Simulation summary

IrLa3Sb [Pnma, no. 62] by r²SCAN+rVV10 -> La–Ir nearest-neighbor distance 2.61 Å, La–Sb nearest-neighbor distance 3.37 Å
MnVP [P-62m, no. 189] by r2SCAN meta-GGA -> magnetic polarization J 0.24 T, DOS spin polarization at EF 9 %
K3SmP2O8 [P2_1/m, no. 11] by HSE06 hybrid DFT (remark: 4f levels left out) -> calculated minimum direct band gap 6.89 eV
FeMn3P4 [Pm, no. 6] by r2SCAN meta-GGA -> stiffness coefficient c44 115 GPa, stiffness coefficient c55 147 GPa, stiffness coefficient c66 144 GPa, stiffness coefficient c15 0.6 GPa, stiffness coefficient c25 3.9 GPa, stiffness coefficient c35 0.3 GPa